[r2SCAN] beta-Ga₂O₃, zinc at the gallium position adjacent to indium at the gallium position (ZnGa–InGa): transition level above valence band (+1/0) = -0.04 eV, transition level above valence band (0/-1) = 0.38 eV
[r²SCAN with HSE06 band edges] B-Ta₂O₅, germanium at the tantalum position (GeTa): transition level above valence band (+1/0) = 0.55 eV, transition level below conduction band (+1/0) = 4.14 eV, transition level above valence band (0/-1) = 1.04 eV, transition level below conduction band (0/-1) = 3.65 eV
[r²SCAN with HSE06 band edges] wurtz-stannite Cu₂CdSiSe₄, phosphorus at the silicon position (PSi): transition level above valence band (+1/0) = 1.04 eV, transition level below conduction band (+1/0) = 0.53 eV, transition level above valence band (0/-1) = 1.20 eV, transition level below conduction band (0/-1) = 0.37 eV
[HSE06] spinel Sn3N4 (Fd-3m), N vacancy: transition level above valence band (+3/+2) = 0.63 eV, transition level below conduction band (+3/+2) = 1.00 eV, transition level above valence band (+2/+1) = 0.68 eV, transition level below conduction band (+2/+1) = 0.96 eV, transition level above valence band (+1/0) = 1.64 eV, transition level below conduction band (+1/0) = 0.00 eV
[DD-RSH-CAM] calcium ferrite-type SrIn₂O₄, oxygen-site vacancy (VO), site 4c at 0.48 0.25 0.28 (remark: further charges may be stable): transition level above valence band (+2/+1) = 3.36 eV, transition level below conduction band (+2/+1) = 1.24 eV, transition level above valence band (+1/0) = 3.59 eV, transition level below conduction band (+1/0) = 1.00 eV
[HSE06] AlSiSe₃ (P-31m), phosphorus at the selenium position (PSe): transition level above valence band (+1/0) = 0.45 eV, transition level below conduction band (+1/0) = 2.06 eV, transition level above valence band (0/-1) = 0.93 eV, transition level below conduction band (0/-1) = 1.58 eV
[DD-RSH-CAM] orthorhombic GeS (Pnma), interstitial Ge (remark: further charges may be stable): transition level above valence band (+4/+2) = 0.12 eV, transition level below conduction band (+4/+2) = 1.53 eV, transition level above valence band (+2/0) = 0.73 eV, transition level below conduction band (+2/0) = 0.92 eV
[HSE06] Mg₃ZnO₄ (Pmmm), oxygen-site vacancy (VO), site 2s at 0.5 0 0.24 (remark: further charges may be stable): transition level above valence band (+2/+1) = 2.28 eV, transition level below conduction band (+2/+1) = 2.60 eV, transition level above valence band (+1/0) = 2.72 eV, transition level below conduction band (+1/0) = 2.16 eV
[r2SCAN] C (Fd-3m), carbon self-interstitial adjacent to a substitutional sulfur atom (Cᵢ–S_C) (remark: the host may rearrange around S_C–C_i(0); the host may rearrange around S_C–C_i(-1)): transition level above valence band (0/-1) = 3.85 eV
[r²SCAN with HSE06 band edges] ferroelectric orthorhombic HfO₂, gold at an interstitial site (Auᵢ) (remark: further charges may be stable): transition level above valence band (+4/+3) = 0.39 eV, transition level below conduction band (+4/+3) = 5.69 eV, transition level above valence band (+3/+1) = 1.62 eV, transition level below conduction band (+3/+1) = 4.46 eV, transition level above valence band (+1/-1) = 3.28 eV, transition level below conduction band (+1/-1) = 2.80 eV
[HSE06] SiSeS (Cmmm), aluminum at the silicon position (AlSi) (remark: further charges may be stable): transition level above valence band (0/-1) = 0.73 eV, transition level below conduction band (0/-1) = 2.31 eV
[r²SCAN with HSE06 band edges] Ge₃Si₁₃ (P1), germanium-site vacancy (VGe), site 1a at 0.5 0.82 0.06 (remark: further charges may be stable): transition level above valence band (0/-1) = 0.74 eV, transition level below conduction band (0/-1) = 0.36 eV
[r²SCAN with HSE06 band edges] Ca₉CdO₁₀ (C2/m), hydrogen at an interstitial site (Hᵢ): transition level above valence band (+1/-1) = 3.66 eV, transition level below conduction band (+1/-1) = 1.43 eV
[HSE06] Ba4In2Te2Se5 (P4/mbm), Te vacancy (remark: further charges may be stable): transition level above valence band (+2/0) = 0.70 eV, transition level below conduction band (+2/0) = 1.96 eV, transition level above valence band (0/-2) = 2.07 eV, transition level below conduction band (0/-2) = 0.59 eV
[HSE06] Zn3BeTe4 (P-43m), interstitial H: transition level above valence band (+1/-1) = 0.92 eV, transition level below conduction band (+1/-1) = 1.85 eV
[r²SCAN with HSE06 band edges] InAl₂P₃ (Cc), phosphorus-on-indium antisite (PIn) (remark: further charges may be stable): transition level above valence band (+2/+1) = 1.03 eV, transition level below conduction band (+2/+1) = 1.29 eV, transition level above valence band (+1/0) = 1.36 eV, transition level below conduction band (+1/0) = 0.96 eV
[DD-RSH-CAM] CsSbH₂Cl₈ (P-1), molybdenum at the antimony position (MoSb): transition level above valence band (+1/0) = 1.57 eV, transition level below conduction band (+1/0) = 3.92 eV, transition level above valence band (0/-1) = 3.42 eV, transition level below conduction band (0/-1) = 2.07 eV
[r²SCAN with HSE06 band edges] Ge3O4 (P42/mbc), F on O's site, site 8g at 0.33 0.83 0.25: transition level above valence band (+1/-1) = 1.99 eV, transition level below conduction band (+1/-1) = 1.19 eV
[r²SCAN with HSE06 band edges] BeZnSi₂As₄ (I-4), silicon-site vacancy (VSi), site 2b at 0 0 0.5 (remark: further charges may be stable): transition level above valence band (-2/-3) = 1.35 eV, transition level below conduction band (-2/-3) = 0.41 eV
[r²SCAN with HSE06 band edges] TbHo3S6 (P21/m), Tb vacancy (remark: further charges may be stable; 4f levels left out): transition level above valence band (+1/-1) = 0.67 eV, transition level below conduction band (+1/-1) = 1.22 eV, transition level above valence band (-1/-3) = 0.95 eV, transition level below conduction band (-1/-3) = 0.94 eV
[r²SCAN with HSE06 band edges] BaSi₂O₂N₂ (Pbcn), potassium at the barium position (KBa) (remark: further charges may be stable): transition level above valence band (0/-1) = 0.79 eV, transition level below conduction band (0/-1) = 3.65 eV
[r²SCAN with HSE06 band edges] double perovskite Ba₂YSbO₆ (Fm-3m), barium-site vacancy (VBa) (remark: further charges may be stable): transition level above valence band (-1/-2) = 0.79 eV, transition level below conduction band (-1/-2) = 4.93 eV
[r²SCAN with HSE06 band edges] Ba2Bi2O5 (P21/c), Pb on Bi's site: transition level above valence band (+1/-1) = 0.96 eV, transition level below conduction band (+1/-1) = 1.98 eV
[r²SCAN with HSE06 band edges] chalcopyrite CdSiAs₂ (I-42d), silicon-site vacancy (VSi) (remark: further charges may be stable): transition level above valence band (+2/0) = 0.28 eV, transition level below conduction band (+2/0) = 1.14 eV, transition level above valence band (0/-3) = 1.07 eV, transition level below conduction band (0/-3) = 0.36 eV, transition level above valence band (-3/-4) = 1.33 eV, transition level below conduction band (-3/-4) = 0.10 eV